Computed values

compound  case  functional  remark  surface-normal component of the infrared intensity per cell [km/mol]
amorphous SiO2 with 4.1 OH per nm²  band of the bend of OH bonded to Si (mixed with the Si-O stretch of OH bonded to Si; motion of the slab's own bonds; the lower in wavenumber of 2 such; 2 modes per cell) at the reacting site after the step O-H* + O-Ru(C5H5)* → (O)2Ru* + CpH (earlier: RuCp2 binds at O-H and loses Cp as CpH), 1.5 nm² cell  rev-vdW-DF2  not checked against measurements; one small patch, and a learned potential made the glass; the product may have lower forms  110